Compound; Case; Functional; Ionization potential (IP) [eV]
PbO; isolated sheet; SCAN; 4.8
MoS2; isolated sheet; r2SCAN; 6.1